Formula & Symmetry & System & Method & Remark & Result \\
\hline
SiI$_{2}$(a) → SiI(a) + I(a) on NiSi(111)-Ni/Si & - & - & RPBE//rev-vdW-DF2 & not checked against measurements; the surface itself rearranges; a bond is so stretched that an adsorbate may be little more than its pieces & surface reaction energy ΔE, each adsorbate in its own cell -0.93 eV \\
V_O–2H complex near the a-Al$_{2}$O$_{3}$/bixbyite In$_{2}$O$_{3}$(001) interface & - & 1.2 Å from interface 1 on the amorphous Al$_{2}$O$_{3}$ side & hybrid DFT (HSE06) & one site in one model; a lower structure may be missing; the passivant doesn't stay bonded at the defect; includes a wider rearrangement of the stack; its depth differs with its charge; not checked against measurements & passivation reaction energy E$_{r}$ w.r.t. molecular H$_{2}$, with the Fermi level midway between the VBM and CBM of In$_{2}$O$_{3}$ in the bixbyite structure (negative values exothermic) -3.15 eV \\
BN & F-43m & La on B's site & hybrid DFT (HSE06) & not converged with the cell's size & spectral width of the emission at T = 300 K (e⁻ capture, initial q = +1) 0.59 eV \\
single molybdenum atom on the (100) face of aluminum & - & - & RPBE & the same calculation in r2SCAN+rVV10 missed its lab check on metal adatoms; the adatom is metastable, as it's lower once it enters or rearranges the surface; functionals disagree on its spin & adatom binding energy relative to the free atom (negative = bound) -3.610 eV \\
Al(CH2CHCH2)(N(CH3)2) adsorbed on Al/Co-terminated CoAl(110) & - & - & rev-vdW-DF2 & this method missed its lab check & E$_{form}$ using solid Al and CH$_{4}$, NH$_{3}$ and H$_{2}$ gases as references 2.24 eV \\
TaBr* + NH* formation from Ta(NH)Br* on the (10$\bar{1}$1) plane of ε-TaN with a terminating N layer & - & - & optB88-vdW//rev-vdW-DF2 & this method puts whole depositions too far uphill & surface reaction energy ΔE, each adsorbate in its own cell 0.31 eV \\
rutile titanium dioxide & - & Cu substitutional on Ti, charge 0, spin 3/2, about C1 symmetry, nucleus: Cu with 6 O at 1.96 to 1.99 Å, part of the defect and with the most spin & r2SCAN on HSE06 geometries & transition-metal guests' couplings missed their lab check; a lower, rearranged state exists; much of the isotropic part may be the PAW potential's error; the orbital term is left out, and may be large & Fermi contact contribution to the ⁶³Cu hyperfine coupling -171 MHz \\
α-aluminum oxide & - & Cu interstitial, lowest-energy structure on the migration pathway & DFT (PBEsol) & not checked against measurements & relaxation volume for q = +2, E$_{F}$ at the VBM 11.9 Å^3; relaxation volume in charge state +2 with the Fermi level at the conduction band minimum 28.3 Å^3 \\
substitutional defect Sb_Ga in an unsupported GaSe sheet one monolayer thick & - & - & rev-vdW-DF2 & not checked against measurements & neutral defect formation energy (solid antimony and solid gallium references) 2.21 eV \\
one Si atom on free-standing graphene with a divacancy & - & - & HSE06-D3(BJ) on r2SCAN+rVV10 geometries & r2SCAN+rVV10 missed the one such barrier measured; only between two bound sites, not for getting free; partly strain, at r2SCAN+rVV10's lattice constant & barrier to pass through the sheet from its deepest site 5.95 eV \\
short-circuited Ru(0001)/Hf$_{0.5}$Zr$_{0.5}$O$_{2}$(111)/Ru(0001) capacitor with a polar Pca2_1 film & - & 6 cation planes thick, ordered alloy, hcp Ru strained to fit the film, abrupt single-domain model, polarization counted from cubic fluorite, with Ta in place of all the outermost cations and 1/2 O added for each outermost cation at its top interface, polarized away from the top interface & PBEsol with a finer k-mesh on r2SCAN+rVV10 geometries & the same calculation in HSE06 missed its lab check & φ$_{Bn}$ at the interface where P points from the electrode into the film 1.01 eV; electron barrier height for polarization directed toward the interface 1.77 eV; Φ$_{p}$ (P pointing away from the interface) 3.03 eV; p-type SBH (polarization into the interface) 2.26 eV \\
gaseous CF3CH2CF3 & - & name: 1,1,1,3,3,3-hexafluoropropane & ωB97M-V//ωB97X-D3(BJ) & - & cation relaxation energy (E$_{relaxed}$ − E$_{neutral}$ geometry) -1.11 eV \\
organosilicate glass (SiCOH) with 25% of the bridging O atoms replaced by CH$_{2}$ (Si$_{32}$C$_{16}$O$_{48}$H$_{32}$ supercell) & - & reaction Si-C + H2O → Si-OH + H-C of one molecule with one Si-C bond, a single typical 1.87 Å bond between the attacked Si (bound to 2 O, 2 C) and the leaving C (bound to 2 H, 2 Si, angles to the bond 108°, 108°, 120°) & transition-state theory on r2SCAN+rVV10 & not checked against measurements; the glass is a bond-switching model; no tunnelling or back reaction & log10 of the frequency factor in s⁻¹ at 900 °C, zero-point term included 12.0 \\
Ge(NH$_{2}$)$_{3}$⁻ formation by electron attachment to gas-phase GeH(NH$_{2}$)$_{3}$ with loss of a neutral hydrogen atom & - & - & ωB97M-V//ωB97X-D3(BJ) & not checked against measurements & 0 K thermochemical threshold energy 1.88 eV \\
the reaction CH3CH(CH)NC(CH3)NCH(CH)CH3* + O* → CH3CH(C)NC(CH3)NCH(CH)CH3* + OH* on Co(0001) & - & - & RPBE//rev-vdW-DF2 & not checked against measurements & surface reaction energy ΔE, each adsorbate in its own cell 0.11 eV \\
Sn on Ta's site in amorphous Ta50Si20N30 & - & mean over sites & DFT (r2SCAN) & not checked against measurements; a learned potential made the glass; some hops differ from the host atom's; sites were chosen for an easy hop of the host's atom & energy gained on bringing a Ta vacancy from far away to a neighbouring site 0.73 eV \\
α-cristobalite SiO2(101) with 4.9 single silanols per nm² & - & reaction O-SiH3* + H → O-SiH2* + H2 (hydrogen abstraction by a radical; following O-H* + SiH3(NiPr2) → O-SiH3* + HNiPr2; the grafted Si is bonded to one O of the surface), 1.63 nm² cell & RPBE//r2SCAN+rVV10 & not checked against measurements; no other adsorption site was searched & energy change on reactant adsorption (adsorbed minus separated) 0.06 eV \\
monoclinic IGZO & P2/m & F–H defect pair (F$_\text{i}$–H$_\text{i}$), Ga and Zn ordered in rows, charge +1, spin 1/2, about C1 symmetry, nucleus: Ga with 4 O at 1.81 to 1.86 Å, 2.6 Å from the atom with the most spin & DD-PBE0 on HSE06 geometries & a lower, rearranged state exists; the isotropic part lacks core polarization & A$_{iso}$(⁶⁹Ga) -48.1 MHz; anisotropic part (A∥ − a$_{iso}$)/2 of the ⁶⁹Ga hyperfine interaction -0.85 MHz \\
thermal ALD of Ru on Ru(0001) from Ru(MeCp)2, then O2, then NH3 & - & doses: 10 Pa for 2 s then 100 Pa for 10 s then 100 Pa for 10 s, with 5 s purges & a mean-field microkinetic model on r2SCAN+rVV10//rev-vdW-DF2 (worse than guessing on published processes) & this model missed its lab check; the model has no sink for the precursor's carbon, so any that stays limits growth; self-limited growth & net Ru GPC at 400 °C 1.7 atoms/nm² \\
breakdown of HCOOH already adsorbed on nickel (111) into HCO* and OH* & - & - & harmonic transition-state theory on r2SCAN+rVV10//rev-vdW-DF2 & the same calculation in rev-vdW-DF2 missed its lab check on barriers & 200 °C forward rate constant, log10(k/s⁻¹) 7.0; 300 °C forward rate constant, log10(k/s⁻¹) 7.8; 400 °C forward rate constant, log10(k/s⁻¹) 8.5; 300 °C reverse rate constant per site at unit coverages, log10(k/s⁻¹) 3.9; log10 of the reaction probability per incident gas molecule at 300 °C -1.4 \\
zinc-blende GeSi & - & C–vacancy defect pair (C$_\text{Si}$–V$_\text{Si}$), an ordered alloy, charge -1, spin 1/2, about Cs symmetry, nucleus: Ge with 3 Si at 2.41 to 2.44 Å, with the most spin, mean of 2 alike & PBEsol on HSE06 geometries & the ground state is unsure; may be spin-contaminated; the isotropic part lacks core polarization & a$_{iso}$(⁷³Ge) -107 MHz; anisotropic ⁷³Ge hyperfine coupling constant b (A∥ = a + 2b) -7.69 MHz \\
metal–insulator–metal stack of o-Hf$_{0.5}$Zr$_{0.5}$O$_{2}$ and two W(001) contacts, enriched in oxygen by 6.0 atoms per nm² & - & O atom (bonded to 2 W at 2.07 to 2.54 Å and 2 Zr at 2.09 to 2.18 Å; 1.7 Å into the orthorhombic Hf0.5Zr0.5O2 from the electrode's outer plane that the polarization points towards) in a stack & r2SCAN ΔSCF & atoms' shifts narrowly missed their lab check; one small model of the interface; the stack has a lower, rebuilt form; the shift's zero is unsure by a few tenths of an eV & shift in oxygen 1s binding energy from the average for orthorhombic-phase Hf$_{0.5}$Zr$_{0.5}$O$_{2}$ lying 3 to 5.5 Å from the metal electrode -0.04 eV \\
a-In–Ga–Zn–O with cation ratio In:Ga:Zn = 2:1:1 & - & O atom (neighbours Zn at 1.89 Å (which has 4 O), Zn at 1.96 Å (4 O), In at 2.09 Å (5 O), Zn at 2.19 Å (5 O); 2.5 Å from the defect) at an O vacancy (charge +2; the missing O was bonded to 3 In and 1 Zn; nearest metals In at 2.1 Å, In at 2.4 Å, Zn at 2.5 Å, In at 2.8 Å and Zn at 3.1 Å), smeared by 1 eV, energy axis anchored to the peak position measured for ZnO & r2SCAN with half a core hole & such values missed their lab check; a learned potential made the glass; includes a lasting rearrangement of the glass & energy of the 5th of 5 peaks in the oxygen K-edge X-ray absorption spectrum 546.8 eV \\
a-In–Ga–Zn–O with cation ratio In:Ga:Zn = 5:1:6 & - & Zn atom (bonded to 4 O; 2.76 Å from the defect) at an O vacancy holding one H (charge +1; as H on metal; the missing O was bonded to 1 In, 1 Ga and 2 Zn; nearest metals Ga at 1.8 Å, Zn at 2.0 Å, In at 2.1 Å, Zn at 2.7 Å and Zn at 3.0 Å) & HSE06 on r2SCAN geometries & such values missed their lab check; a learned potential made the glass & electric quadrupole interaction constant C_Q(⁶⁷Zn) 25.6 MHz \\